Formula, Symmetry, System, Functional, Result
SrBa2YTe4, No. 10, same cell size and shape as SrCa2YTe4, HSE, calculated Eg 0.0 eV
Ga5NP4, No. 44, -, PET-OMat-S (machine-learned potential), frequency of the lowest Γ-point optical mode (negative values denote imaginary frequencies) 80.67 cm⁻¹
Cr3Rh13, No. 38, -, GGA-PBEsol, electronic density of states near the Fermi level (within about 0.4 eV) 1.172 states/eV per atom; electron spin polarization in an energy window around EF 9.00 %
LiMnBiO, No. 51, -, BEEF-vdW, formation enthalpy -1.0 eV per atom